Calculated properties

r2SCAN run on CdHg5Se2Te4 (Cm), neutral Te-on-Hg antisite (site 3 of 5), 36-atom cell, from the pure elements (remark: doubtful: it includes the strain energy of another functional's geometry) finished: formation energy = 1.70 eV
r2SCAN run on SrH4O2I2 (#12), neutral H vacancy (VH), 27 atoms per supercell, pure elements as reference finished: formation energy = 2.73 eV
PBEsol run on Sn7Ge3Si4 (#1), neutral Ge vacancy (VGe) (site 1 of 3), 42 atoms per supercell, pure elements as reference (remark: doubtful: a label or description may not fit the structure that was computed) finished: formation energy = 1.82 eV
LDA run on Cs3PS3 (R3m), neutral S vacancy, 28-atom cell, from the pure elements (remark: doubtful: it includes the strain energy of another functional's geometry) finished: formation energy = 2.71 eV
PBEsol run on Ga3Al3As4Sb2 (#25), neutral Ga on the Sb site (GaSb) (site 2 of 2), 24 atoms per supercell, pure elements as reference finished: formation energy = 1.42 eV
HSE06 run on Cs2AuBi (#63), neutral native Cs interstitial (Cs_i), 32 atoms per supercell, pure elements as reference (remark: doubtful: it includes the strain energy of another functional's geometry) finished: formation energy = 1.59 eV
LDA run on CaSb (P-62m), neutral Ca interstitial, 36-atom cell, Sb-rich (remark: doubtful: it includes the strain energy of another functional's geometry) finished: formation energy = 0.27 eV
PBEsol run on TiCo2B4 (#71), neutral Co vacancy (VCo), 35 atoms per supercell, pure elements as reference finished: formation energy = 2.75 eV
r2SCAN run on Cu2ZnSiSSe3 (#1), neutral Cu on the Se site (CuSe) (site 2 of 2), 40 atoms per supercell, pure elements as reference finished: formation energy = 3.42 eV
HSE06 run on Ru3CoNi2Al6 (#38), neutral Ru vacancy (VRu) (next to 8 Al, 1 Ni and 5 Ru), 24 atoms per supercell, pure elements as reference (remark: doubtful: it includes the strain energy of another functional's geometry) finished: formation energy = 1.83 eV
r2SCAN run on MgLaCuGa (#216), neutral La on the Mg site (LaMg), 32 atoms per supercell, pure elements as reference (remark: doubtful) finished: formation energy = 0.66 eV
PBEsol run on Na4Ag2PSb (#38), neutral Na on the Ag site (NaAg), 32 atoms per supercell, pure elements as reference finished: formation energy = 0.38 eV